First-principles data

Formula & Symmetry & System & Method & Electron effective mass [m_e] \\
\hline
monoclinic ordered PbMgS$_{1.75}$Se$_{0.25}$ & Cm, no. 8 & +0.5% biaxial strain in the (100) plane & WC & 0.58 \\